First-principles data

compound	symmetry	system	functional	remark	result
reaction IrF6* → IrF5* + F* on Si-terminated IrSi(011) (axes b < a < c) precovered with 3.8 N(CH3)2 per nm²	-	simulation cell of 1.57 nm² in the surface plane	optB88-vdW//rev-vdW-DF2	the same calculation in rev-vdW-DF2 missed its lab check on clean surfaces' barriers; the layer rearranges into a higher form than its reference, and a lower one may exist	activation energy from the adsorbed reactant 0.41 eV
amorphous mixed oxide of indium, gallium and zinc in the atomic proportions 5:1:6	-	In atom (bonded to 4 O; to 5 O without the defect; 2.48 Å from the defect) at an O vacancy holding one H (charge +1; as H on metal; the missing O was bonded to 2 In and 1 Ga; nearest metals Ga at 1.8 Å, In at 2.5 Å, In at 2.5 Å, Zn at 3.2 Å and In at 3.6 Å)	r2SCAN	not checked against measurements; a learned potential made the glass; without the cell's charged background, about 0.2 eV higher per unit of positive charge; with the core hole its sign may differ	initial-state In 1s core-level shift (CLS) from the mean In binding energy in the defect-free film 0.82 eV; initial-state In 1s core-level binding energy shift relative to the same atom in the defect-free structure 0.48 eV
beta-Ga2O3	C2/m	Fe on Ga's site next to S on O's site, charge 0, spin 5/2, on the O site with 3 Ga at a mean 1.91 Å and the Ga site with 6 O at a mean 2.00 Å, about C1 symmetry, nucleus: O with 3 Ga at 1.86 to 2.10 Å and 1 Fe at 2.15 Å, 2.15 Å from the atom with the most spin	PBEsol on HSE06 geometries	-	¹⁷O isotropic hyperfine coupling constant -11.1 MHz; uniaxial hyperfine constant b of the oxygen-17 nucleus (A∥ = a + 2b) -2.55 MHz; electric quadrupole interaction constant eQV_zz/h of O-17 -2.26 MHz; Voronoi atomic spin population ρ 0.086 electrons
Sb at the [1-10] Σ11 (332) symmetric tilt grain boundary in bcc Mo	-	replacing Mo at the most compressed boundary site, coverage of one solute atom per 0.93 nm²	r2SCAN	this method missed its lab check	ΔE_seg (bulk Mo substitutional reference, negative = exothermic segregation) 0.17 eV